We ran DFT-r2SCAN on an AlPt3Fe2(010) slab in Cmmm (11.7 Å thick film) and found that its electronic DOS in a window of about ±0.2 eV centered on the Fermi energy is 0.469 states/eV per atom, its spin polarisation of the electronic states near the Fermi level is -36.22 % and its maximum atom-resolved spin moment is 3.312 μ_B.
When a Ga3NiRh2Hf3(10-10) slab in P-62m (12.3 Å thick film) is calculated with r2SCAN+rVV10, the surface formation energy is 2.48 J m⁻².
When neutral interstitial fluorine in Na3Ba3PBi2 in P31m (27-site supercell) is calculated with DFT-r2SCAN, the maximum host-atom displacement is 0.450 Å.
We ran DFT-HSE06 on the (110) surface of K2NiO2 in I4/mmm (8.3 Å film) and found that its surface formation energy is 0.19 J m⁻².
When CsKCd2Sb2 in P-3m1 is calculated with DFT-r2SCAN, the ΔHf is -0.52 eV/atom.
When a free-standing 2D crystal of diarsenic triselenide (As2Se3) in P-3m1 (3L) is calculated with MS1, the electron affinity (EA) is 4.52 eV.
When Zn4Cu5Ag in P4/mmm is calculated with GAM, the electronic DOS in a window of about ±0.2 eV centered on the Fermi energy is 0.258 states/eV per atom.
When a tin-for-iodine substitution (site 2 of 2) in a sheet of InLiI4O12 (1 in every 8 substituted) is calculated with HISS (remark: doubtful), the electron affinity (EA) is 4.70 eV.
We ran DFT-PBEsol on neutral interstitial nitrogen in Cu2Au10Ca in P-1 (26-site supercell) and found that its electronic DOS in a window of about ±0.4 eV centered on the Fermi energy is 0.310 states/eV per atom.
We ran r2SCAN+D3(BJ) on neutral interstitial oxygen in Sn2S3Te in P1 (24-site supercell) and found that its maximum host-atom displacement is 0.574 Å.
When ScLa3O in R-3m is calculated with DFT-HSE06, the electronic DOS in a window of about ±0.4 eV centered on the Fermi energy is 0.758 states/eV per atom.
When a sulfur-for-tellurium substitution (site 4 of 6) in HgCdTe2 in P3m1 (1 in every 24 substituted) is calculated with DFT-HSE06, the calculated maximum gap around the Fermi energy is 0.513 eV and the calculated HOMO-LUMO energy gap ΔEHL is 0.513 eV.
We ran DFT-r2SCAN on a neutral Ta vacancy in Hf3TaC2N2 in Cmmm (32-atom cell) and found that its electronic DOS in a window of about ±0.4 eV centered on the Fermi energy is 0.196 states/eV per atom.
When a Nb3ZrCN3(11-20) slab in P3m1 (4.6 Å thick film) is calculated with DFT-PBEsol, the surface formation energy is 2.95 J m⁻².
When PdNiPt10 in Cm is calculated with EAM (force field), the B0 is 261 GPa.
When a Pb3SeTe2(010) slab in Pmmn (9.5 Å thick film) is calculated with DFT (LDA) (remark: doubtful: it includes the strain energy of another functional's geometry), the surface formation energy is 0.29 J m⁻².